DFT results

formula  space group  system  method  theoretical smallest direct gap [eV]  measured
α-CsCl  Pm-3m  -  LDA (VWN)  5.027  band gap = 8.4 eV (approximate, exciton absorption not clearly separated, optical absorption)
cristobalite-type BPO4  I-4, No. 82  (110) biaxial strain, ε = +1.5%  GLLB-SC  11.90  -
CaC2-type BaO2  -  -  GW (G0W0@PBE)  3.945  -
rhombohedral LaAlO3  R-3c, No. 167  -  HSE06@PBE  5.988  band gap = 5.6 eV (perovskite)